| Crystal | Symmetry | Case | Theory | Remark | Result | measured |
|---|---|---|---|---|---|---|
| molybdenum(IV) oxide(3 1 1) surface | Fm-3m | 8.9 Å thick film | r2SCAN+D3(BJ)-ATM | - | IP 4.90 eV | - |
| Ir<sub>2</sub>CoPt(1 1 0) surface | P4mm | 7.6 Å thick film | vdW-DF2 | - | workfunction 5.72 eV | - |
| RbBaBr<sub>3</sub>(1 0 0) surface | Pmmn | 7.3 Å thick film | hybrid DFT (HSE06) | - | surface formation energy 0.20 J m-2 | - |
| D022 TaNi<sub>3</sub>(1 0 0) surface | - | 7.2 Å thick film | EAM (force field) | - | surface formation energy 2.13 J m-2 | - |
| In<sub>3</sub>Ga<sub>2</sub>P<sub>3</sub>Sb<sub>2</sub>(0 1 0) surface | Cm | 6.3 Å thick film | DFT (PBEsol) | - | IP 5.02 eV | - |
| S | P32 | Pt substituting for S (site 1 of 2), 1 in 27 | rVV10 | - | theoretical maximum gap around the Fermi energy 1.304 eV; theoretical electronic gap between occupied and empty levels 1.304 eV | undoped S (Fddd): band gap = 2.65 eV (direct) |
| Ba<sub>2</sub>HfSe<sub>4</sub>(1 0 0) surface | I4/mmm | 12.8 Å thick film | r2SCAN+D3(BJ) | - | IP 4.57 eV | - |
| SbVO<sub>4</sub>(0 0 1) surface | P2<sub>1</sub>/c | 7.7 Å thick film | DFT (PBEsol) | not the ground state | average DOS within approximately ±0.2 eV of the Fermi level 0.346 states/eV per atom; spin polarization around the Fermi energy 86.50 %; largest atomic spin magnetic moment 1.074 μB | - |